First-principles data

When the activated complex through which WH₃Cl₂ and AlH₃ exchange ligands in the gas phase to form WH₄Cl and AlH₂Cl (doublet path, step 1 of 2) is calculated with ωB97X-D3(BJ), the W-Cl distance (bond that the reaction breaks) is 3.43 Å, the W-Cl Mayer bond order (bond that the reaction breaks) is 0.08, the Al-H distance (bond that the reaction breaks) is 1.79 Å, the Al-H Mayer bond order (bond that the reaction breaks) is 0.36, the W-H distance (bond that the reaction forms) is 1.78 Å and the W-H Mayer bond order (bond that the reaction forms) is 0.60.